{"compound": "PdPt14Mn", "space_group": "#123", "method": "DFT (PBEsol)", "D(E) averaged from about 0.4 eV below to about 0.4 eV above EF [states/eV per atom]": 1.329, "spin polarization near the Fermi level [%]": 8.89, "maximum local spin moment [μB]": 3.723}
{"compound": "ScZrSi", "space_group": "P4/nmm", "method": "HISS", "D(E) averaged from about 0.4 eV below to about 0.4 eV above EF [states/eV per atom]": 0.444}
{"compound": "Nb2ZrN3", "space_group": "#155", "system": "neutral carbon interstitial, 48-atom supercell", "method": "HSE06 hybrid DFT", "D(E) averaged from about 0.4 eV below to about 0.4 eV above EF [states/eV per atom]": 0.257}
{"compound": "WTaS2Se2", "space_group": "#6", "system": "substitutional chlorine impurity at the selenium site (site 1 of 4), on 1 of 8 sublattice sites", "method": "rev-vdW-DF2", "D(E) averaged from about 0.4 eV below to about 0.4 eV above EF [states/eV per atom]": 0.372}
{"compound": "Zn5Ag5Sr2", "space_group": "#47", "method": "r2SCAN meta-GGA", "D(E) averaged from about 0.4 eV below to about 0.4 eV above EF [states/eV per atom]": 0.415}
{"compound": "MoZrN2", "space_group": "#148", "system": "substitutional scandium impurity at the zirconium site (site 2 of 2), on 1 of 12 sublattice sites", "method": "DFT (PBEsol)", "D(E) averaged from about 0.4 eV below to about 0.4 eV above EF [states/eV per atom]": 0.309}
{"compound": "Ti4C3N", "space_group": "#221", "system": "substitutional oxygen impurity at the nitrogen site, on 1 of 4 sublattice sites", "method": "r2SCAN meta-GGA", "D(E) averaged from about 0.4 eV below to about 0.4 eV above EF [states/eV per atom]": 0.241}
{"compound": "ThIrSi3", "space_group": "I4mm", "system": "Ga substituting for Si (5-fold site), under -2% of biaxial strain in the (001) plane (on the ordered crystal's own axes), 16.7% Ga", "method": "r2SCAN meta-GGA", "D(E) averaged from about 0.4 eV below to about 0.4 eV above EF [states/eV per atom]": 0.356}
{"compound": "Ni4W3NbGe4", "space_group": "#6", "method": "HSE06 hybrid DFT", "D(E) averaged from about 0.4 eV below to about 0.4 eV above EF [states/eV per atom]": 0.296}
{"compound": "V2Mo2S3Te5", "space_group": "#156", "system": "neutral tellurium-on-sulfur antisite defect (site 3 of 3), 36-atom supercell", "method": "r²SCAN+rVV10", "D(E) averaged from about 0.4 eV below to about 0.4 eV above EF [states/eV per atom]": 0.235, "spin polarization near the Fermi level [%]": 12.53, "net spin magnetic moment per cell [μB]": 5.955, "maximum local spin moment [μB]": 1.206}
{"compound": "NiIrO4", "space_group": "#109", "system": "substitutional nitrogen impurity at the oxygen site (next to 2 Ir and 1 Ni), on 1 of 16 sublattice sites", "method": "HSE06 hybrid DFT", "remark": "doubtful: the cell isn't fully relaxed", "D(E) averaged from about 0.4 eV below to about 0.4 eV above EF [states/eV per atom]": 0.152, "spin polarization near the Fermi level [%]": 50.73, "net spin magnetic moment per cell [μB]": 2.999, "maximum local spin moment [μB]": 1.194}
{"compound": "Rh2CaGe2", "space_group": "#129", "system": "neutral rhodium vacancy (4-fold site), 30-atom supercell", "method": "vdW-DF2", "D(E) averaged from about 0.4 eV below to about 0.4 eV above EF [states/eV per atom]": 0.492}
{"compound": "Al8CuCoRu6", "space_group": "#123", "system": "neutral ruthenium vacancy (site 1 of 4), 32-atom supercell", "method": "r2SCAN meta-GGA", "D(E) averaged from about 0.4 eV below to about 0.4 eV above EF [states/eV per atom]": 0.516}
{"compound": "Al3CuZr3Ge2", "space_group": "#189", "system": "neutral germanium vacancy, 27-atom supercell", "method": "TM", "D(E) averaged from about 0.4 eV below to about 0.4 eV above EF [states/eV per atom]": 0.545}
{"compound": "ZrScP2", "space_group": "#123", "system": "substitutional antimony impurity at the phosphorus site (next to 2 Sc and 4 Zr), on 1 of 16 sublattice sites", "method": "HISS", "D(E) averaged from about 0.4 eV below to about 0.4 eV above EF [states/eV per atom]": 0.246}
{"compound": "MoV6Ge", "space_group": "#200", "method": "DFT (PBEsol)", "D(E) averaged from about 0.4 eV below to about 0.4 eV above EF [states/eV per atom]": 0.960}
{"compound": "Cu3FeO6", "space_group": "#65", "system": "substitutional fluorine impurity at the oxygen site (4-fold site), on 1 of 18 sublattice sites", "method": "r²SCAN+rVV10", "remark": "not the ground state; doubtful: the cell isn't fully relaxed", "D(E) averaged from about 0.4 eV below to about 0.4 eV above EF [states/eV per atom]": 0.288, "spin polarization near the Fermi level [%]": -43.14, "net spin magnetic moment per cell [μB]": 20, "maximum local spin moment [μB]": 3.966}
{"compound": "Rh5CoZr2Ti4", "space_group": "#139", "method": "HSE06 hybrid DFT", "D(E) averaged from about 0.4 eV below to about 0.4 eV above EF [states/eV per atom]": 0.413, "spin polarization near the Fermi level [%]": 26.62, "maximum local spin moment [μB]": 1.804}
{"compound": "Al8Ni4Mg", "space_group": "#12", "system": "neutral nickel-on-aluminum antisite defect (14-fold site), 26-atom supercell", "method": "HSE06 hybrid DFT", "D(E) averaged from about 0.4 eV below to about 0.4 eV above EF [states/eV per atom]": 0.291}
{"compound": "CoZr3Hf3Sb2", "space_group": "#189", "method": "DFT-LDA", "D(E) averaged from about 0.4 eV below to about 0.4 eV above EF [states/eV per atom]": 0.860}
{"compound": "Co2Sb3", "space_group": "R-3c", "method": "N12", "remark": "doubtful: the average over energy may be far from the value at the Fermi level itself, and can even change the other way", "D(E) averaged from about 0.4 eV below to about 0.4 eV above EF [states/eV per atom]": 0.702}
{"compound": "YGaAl2", "space_group": "P4/mmm", "system": "In substituting for Al, 1 in 16", "method": "DFT (PBEsol)", "D(E) averaged from about 0.4 eV below to about 0.4 eV above EF [states/eV per atom]": 0.340}
{"compound": "SnNbTi2", "space_group": "#123", "system": "neutral tin vacancy, 32-atom supercell", "method": "r2SCAN meta-GGA", "D(E) averaged from about 0.4 eV below to about 0.4 eV above EF [states/eV per atom]": 0.953}
{"compound": "CoNb4As", "space_group": "#124", "method": "HSE06 hybrid DFT", "D(E) averaged from about 0.4 eV below to about 0.4 eV above EF [states/eV per atom]": 0.491}